Task: estimate the HSE06 result for substitutional Si on the Se site in a freestanding pentagonal PdSe2 monolayer (remark: a charge is only barely stable).
Answer: lowest-energy charge state for a mid-gap Fermi level 0.00 e, most positive thermodynamically stable charge 0.00 e and lowest thermodynamically stable charge state -1 e

Q: What does LAK on r2SCAN geometries give for a Ga atom (bonded to 4 O at 1.80 to 1.88 Å) in amorphous In-Ga oxide (In:Ga = 1:5) (defect-free, quenched sample 6) (remark: such values missed their lab check; a learned potential made the glass)?
A: The quadrupole interaction constant C_Q of the ⁷¹Ga nucleus is -15.6 MHz.

Q: What does HSE06 give for P on Si's site next to S on O's site in α-quartz SiO2 in P3221 (charge 0, spin 1/2, about C1 symmetry, nucleus: O with 2 Si at 1.61 Å, 4.81 Å from the atom with the most spin) (remark: this charge is never the stable one)?
A: The smallest-magnitude principal value of the ¹⁷O hyperfine tensor is -7.17 MHz, the ¹⁷O principal hyperfine coupling constant (middle by magnitude) is -7.19 MHz, the principal component of A(¹⁷O) with the largest absolute value is -12.1 MHz and the core correction A1c to the ¹⁷O Fermi-contact hyperfine coupling is 1.05 MHz.

Task: estimate the ωB97M-V/SMD//B3LYP-D4 result for the first transition state in the aqueous cleavage of the Si-Si bond of SiHF-Si on an edge of a ten-atom cage cut from silicon and capped with H, as on a (100) face (a cluster model of silicon) by HF2⁻ with NH4⁺ (3 further explicit waters, etchant at 1 mol/L, its parts already together, associative path; at this point: Si-F forms and H transfer).
Answer: WBI(Si–Si_leaving) 0.96, IAO atomic charge at the Si centre 0.76 e, IAO partial charge of the leaving silicon atom 0.00 e and Wiberg index for the partially formed Si-F bond 0.19

Task: estimate the TASK result for N on O's site near the interface of amorphous SiO2 on amorphous InGaZnO4 (model 2) (1.5 Å into the amorphous InGaZnO4 from interface 1) (remark: one site in one model; shallow levels aren't counted; includes a wider rearrangement of the stack; a more oxidized form may be more stable).
Answer: energetically favored charge state with the Fermi level at the top of the valence band of amorphous InGaZnO4 5 e

Q: What does harmonic transition-state theory on RPBE//rev-vdW-DF2 give for the reaction Al(hfac)* → Al* + hfac* on Al-terminated θ-CuAl2(001) precovered with 8.2 F per nm² (1.83 nm² cell, hfac: hexafluoroacetylacetonate) (remark: the surface itself rearranges; the barrier may be too high, as the path starts above the reactants' lowest state; the layer rearranges into a higher form than its reference, and a lower one may exist; may include a further rebuilding of the surface)?
A: The lg(k_fwd/s⁻¹) at 200 °C is -8.5, the lg(k_fwd/s⁻¹) at 300 °C is -4.8 and the lg(k_fwd/s⁻¹) at 400 °C is -2.3.

Task: estimate the LAK on r2SCAN geometries result for an O atom (neighbours Ga at 1.98 Å (which has 5 O), Zn at 1.98 Å (4 O), Zn at 2.01 Å (4 O), In at 2.31 Å (5 O); 2.42 Å from the defect) at an O vacancy with one H 4.3 Å away (charge 0; as H on metal; the missing O was bonded to 3 Ga; the metals nearest to the vacant site are Ga at 1.7 Å, Zn at 2.0 Å, In at 2.1 Å, Ga at 3.1 Å and Zn at 3.4 Å) in amorphous InGaZnO_x (In/Ga/Zn molar ratio 1/4/1) (remark: a learned potential made the glass; this form is never the stable one in HSE06).
Answer: site-projected s spin magnetisation (PAW sphere) 0.004 electrons and l = 1 projected spin population in the atom's PAW augmentation sphere 0.046 electrons

Q: What does scalar-relativistic r2SCAN give for an isolated pair of neutral Os and Ir atoms (lowest electronic state found)?
A: The E(HOMO) at a distance of 1.6 Å is -3.80 eV, the E(HOMO) at a distance of 1.8 Å is -4.20 eV and the E(HOMO) at a distance of 2 Å is -4.91 eV.